We ran r²SCAN, of the electrons alone, at long wavelengths on the barium copper oxide Ba2Cu2O3 (space group C2/m) and found that its refractive index is 2.052 and its birefringence is 0.034.